First-principles data

According to r2SCAN, fcc Cu Σ9 (114)[1-10] symmetrical tilt grain boundary with Si impurity (substituting for Cu 3.0 Å from the boundary plane, one solute atom per 1.08 nm²) (remark: this method missed its lab check) has a solute segregation energy, referenced to a substitutional site in bulk Cu (negative values favour segregation) of -0.05 eV.